Simulation summary

Formula  System  Functional  Remark  Δns in the atomic sphere relative to the same atom without the defect
a-In-Zn-O (cation ratio In:Zn = 1:5)  In atom (with a share of the trapped electrons; neighbours O at 2.19, 2.20, 2.23 and 2.28 Å; nearest metal Zn at 2.91 Å; 1.93 Å from the defect) at an O vacancy (charge 0; the missing O was bonded to 3 In; nearest metals In at 1.8 Å, In at 1.9 Å, In at 2.3 Å, Zn at 3.1 Å and Zn at 3.2 Å)  r²SCAN  a learned potential made the glass  0.07
amorphous Ga2O3  Ga atom (with a share of the trapped electrons; neighbours O at 1.90, 1.92 and 1.95 Å; nearest metal Ga at 2.51 Å; 1.22 Å from the defect) at an O vacancy (charge 0; the missing O was bonded to 3 Ga; nearest metals Ga at 1.2 Å, Ga at 1.9 Å, Ga at 2.5 Å, Ga at 3.3 Å and Ga at 3.4 Å)  r²SCAN  a learned potential made the glass; includes a lasting rearrangement of the glass  0.11
amorphous In-Ga oxide (In:Ga = 1:1)  Ga atom (with a share of the trapped electrons; neighbours O at 1.84, 1.91 and 1.92 Å; nearest metal In at 2.62 Å; 1.52 Å from the defect) at an O vacancy (charge 0; the missing O was bonded to 2 In and 1 Ga; nearest metals Ga at 1.5 Å, In at 1.7 Å, In at 2.7 Å, Ga at 3.1 Å and Ga at 3.2 Å)  r²SCAN  a learned potential made the glass  0.07
amorphous InGaZnO4 (cooled at 270 K/ps)  In atom (with a share of the trapped electrons; neighbours O at 2.16, 2.20, 2.25 and 2.30 Å; nearest metal Zn at 2.64 Å; 5.22 Å from the defect) at interstitial H (charge -1; as a hydroxyl; nearest metals Ga at 2.5 Å, Ga at 2.6 Å, Zn at 2.6 Å, Ga at 2.8 Å and Zn at 2.9 Å)  r²SCAN  a learned potential made the glass; it may ionize in a larger cell; metals trap two of the electrons, and in HSE06 such forms are almost never as stable as charge +1  0.13
amorphous oxide with a metal composition of In:Ga:Zn = 4:2:3  In atom (with a share of the trapped electrons; neighbours O at 2.13, 2.13, 2.22 and 2.31 Å; nearest metal Ga at 2.57 Å; 3.84 Å from the defect) at interstitial H (charge -1; as a hydroxyl; nearest metals Zn at 2.4 Å, Zn at 2.6 Å, Ga at 2.7 Å, In at 2.8 Å and In at 2.8 Å)  r²SCAN  a learned potential made the glass; metals trap two of the electrons, and in HSE06 such forms are almost never as stable as charge +1  0.14
amorphous oxide with a metal composition of In:Ga:Zn = 2:2:1  In atom (with a share of the trapped electrons; neighbours O at 2.12, 2.16, 2.23, 2.29 and 2.41 Å; nearest metal In at 2.87 Å; 3.69 Å from the defect) at interstitial H (charge -1; as a hydroxyl; nearest metals Ga at 2.6 Å, In at 2.6 Å, Ga at 2.6 Å, In at 2.7 Å and Ga at 3.1 Å)  r²SCAN  a learned potential made the glass; it may ionize in a larger cell; metals trap two of the electrons, and in HSE06 such forms are almost never as stable as charge +1  0.07
amorphous oxide with a metal composition of In:Ga:Zn = 2:1:1  Zn atom (with a share of the trapped electrons; neighbours O at 1.88, 2.04 and 2.25 Å; nearest metal In at 2.86 Å; 1.59 Å from the defect) at an O vacancy (charge 0; the missing O was bonded to 2 In and 2 Zn; nearest metals Zn at 1.6 Å, In at 1.9 Å, In at 2.2 Å, Zn at 2.4 Å and In at 3.5 Å)  r²SCAN  a learned potential made the glass  0.07
amorphous oxide with a metal composition of In:Ga:Zn = 1:1:2  In atom (with a share of the trapped electrons; neighbours O at 2.12, 2.16, 2.19 and 2.48 Å; nearest metal Zn at 2.58 Å; 1.81 Å from the defect) at an O vacancy (charge 0; the missing O was bonded to 3 In and 1 Zn; nearest metals In at 1.8 Å, Zn at 1.8 Å, In at 2.2 Å, In at 2.9 Å and Zn at 3.7 Å)  r²SCAN  a learned potential made the glass  0.13
amorphous oxide with a metal composition of In:Ga:Zn = 2:3:1  In atom (with a share of the trapped electrons; neighbours O at 2.13, 2.21, 2.22 and 2.42 Å; nearest metal Ga at 2.69 Å; 2.03 Å from the defect) at an O vacancy (charge 0; the missing O was bonded to 1 In, 1 Ga and 1 Zn; nearest metals Ga at 1.4 Å, Zn at 2.0 Å, In at 2.0 Å, In at 3.3 Å and Zn at 3.4 Å)  r²SCAN  a learned potential made the glass  0.14
amorphous In-Ga-Zn oxide (In:Ga:Zn = 4:1:1)  In atom (with a share of the trapped electrons; neighbours O at 2.12, 2.16, 2.22 and 2.35 Å; nearest metal In at 2.86 Å; 1.89 Å from the defect) at an O vacancy (charge 0; the missing O was bonded to 3 In; nearest metals In at 1.5 Å, In at 1.9 Å, In at 2.9 Å, In at 3.5 Å and In at 3.7 Å)  r²SCAN  a learned potential made the glass; the structure isn't a minimum in HSE06  0.10
a-In-Zn-O (cation ratio In:Zn = 1:2)  In atom (with a share of the trapped electrons; neighbours O at 2.09, 2.10, 2.17, 2.21 and 2.63 Å; nearest metal In at 2.96 Å; 2.31 Å from the defect) at an O vacancy holding one H (charge -1; as H on metal; the missing O was bonded to 4 In; nearest metals In at 1.9 Å, In at 2.2 Å, In at 2.3 Å, In at 2.7 Å and Zn at 2.9 Å)  r²SCAN  a learned potential made the glass; it may ionize in a larger cell; metals trap two of the electrons, and in HSE06 such forms are almost never as stable as charge +1  0.06
a-Ga-Zn-O (cation ratio Ga:Zn = 2:1)  Ga atom (with a share of the trapped electrons; neighbours O at 1.94, 1.94 and 2.23 Å; H at 1.76 Å; nearest metal Ga at 2.50 Å; 1.74 Å from the defect) at an O vacancy holding one H (charge -1; as H on metal; the missing O was bonded to 2 Ga and 2 Zn; nearest metals Ga at 1.1 Å, Ga at 1.7 Å, Zn at 2.5 Å, Ga at 3.2 Å and Zn at 3.4 Å)  r²SCAN  a learned potential made the glass; metals trap two of the electrons, and in HSE06 such forms are almost never as stable as charge +1; includes a lasting rearrangement of the glass  0.10